Simulation summary

## V2CoNi2Si4 [P3m1]
r²SCAN+rVV10 results
net magnetization: 0.2 μ_B/atom

## AgGa6 [P4/mmm]
r²SCAN results
N(E) within ~0.4 eV of EF: 0.345 states/eV per atom

## MgIn2Bi [P4/mmm], neutral C(i), 32-site supercell
GAM results
N(E) within ~0.4 eV of EF: 0.475 states/eV per atom

## MgIrP [P-62m]
r²SCAN results
N(E) within ~0.4 eV of EF: 0.224 states/eV per atom